Computed values

We ran r²SCAN on Ba3SnO5 in P4/ncc and found that its magnetic moment per atom is 0.00 μ_B/atom.